Ge at the Σ19 (116)[1-10] symmetric tilt grain boundary in bcc Mo, Mo substitutional site, 1.9 Å off the boundary plane, 1 solute/0.61 nm² by r²SCAN (remark: this method missed its lab check) -> segregation energy from a substitutional site in bulk Mo (negative if bound) -0.56 eV